- monoclinic InGaZnO4 [P2/m, No. 10], Sn-vacancy pair (Sn_In–V_Zn), Ga and Zn ordered in rows, charge 0, spin 1/2, on the In site with 6 O at a mean 2.19 Å, about C1 symmetry, nucleus: Zn with 4 O at 1.97 to 1.99 Å, 1.99 Å from the atom with the most spin: r²SCAN on HSE06 geometries (remark: this charge is never the stable one) quadrupole coupling eQVzz/h of ⁶⁷Zn 10.5 MHz, net spin on the atom (in its Voronoi cell) 0.006 electrons
- wurtzite ZnO [P63mc], F on O's site next to N on O's site, charge +1, spin 1/2, about Cs symmetry, nucleus: Zn with 1 N at 1.94 Å and 3 O at 1.98 to 1.99 Å, 1.94 Å from the atom with the most spin: HSE06 quadrupole coupling eQVzz/h of ⁶⁷Zn -13.9 MHz, field-gradient asymmetry η 0.44, net spin on the atom (in its Voronoi cell) 0.012 electrons, net s spin on the atom (in its PAW sphere) -0.006 electrons, net p spin on the atom (in its PAW sphere) -0.006 electrons, net d spin on the atom (in its PAW sphere) 0.021 electrons